Calculated properties

slab of Si(111) whose top-layer atoms are each capped with one H, etch step (*Si)Si(OH)3 + H2O(g) + NH3(g) → *SiH + NH3(g) + Si(OH)4(g) (H2O breaking the last Si-Si back bond, with NH3 as the proton's relay; once the site has reacted with 2 H2O), computational cell spanning 1.15 nm² in the surface plane by r2SCAN+rVV10 (remark: its k-points omit Γ, so the gap may be too wide; may include the relief of strain in an etched pit) → position of the slab's highest occupied electronic level after the step and loss of any gaseous product (vacuum level set to zero) -5.07 eV, slab LUMO energy vs. vacuum after reaction, with any gas-phase product removed -3.58 eV
amorphous SiO₂ slab with 4.1 Si-bound CH₃ groups per nm² of surface, etch step (*O)3Si(CH3) + HF(g) + NH3(g) → (*O)3SiF + CH4(g) + NH3(g) (HF replacing CH3, with NH3 as the proton's relay), reacting Si initially has nearest neighbors O at 1.62, 1.64 and 1.67 Å and C at 1.85 Å and loses its bond to the one at 1.85 Å, 1.45 nm² cell by r2SCAN+rVV10 (remark: may include the release of crowding strain; one patch of a glass that a learned potential made; one site of one small amorphous model) → position of the slab's highest occupied electronic level after the step and loss of any gaseous product (vacuum level set to zero) -7.53 eV, slab LUMO energy vs. vacuum after reaction, with any gas-phase product removed -1.34 eV, change in supercell dipole along the outward surface normal, from the pre-reaction surface to the post-reaction surface free of gaseous products -0.19 e Å